At the r²SCAN shifted to the HSE06 gap level, La3EuHf4O14 in No. 166 shows a refractive index n (λ → ∞) of 1.96, an electronic contribution to the dielectric constant of 3.83, a refractive index at a wavelength of 589 nm of 1.99, an optical anisotropy Δn in the long-wavelength limit of 0.008, a birefringence at 589 nm of 0.017 and a Vd of 34.